Computed values

compound & space group & system & functional & result \\
\hline
trigonal Sn$_3$SeTe$_2$ & P-3m1 & external pressure of 2 GPa & DFT-PBEsol & lowest optical phonon at the zone centre (negative if imaginary) 54.23 cm⁻¹ \\
rhombohedral KHgAs$_3$O$_6$ & R3 & - & DFT-PBEsol & lowest optical phonon at the zone centre (negative if imaginary) 51.47 cm⁻¹; mean electronic relative permittivity 4.372; long-wavelength refractive index (mean over directions) 2.091 \\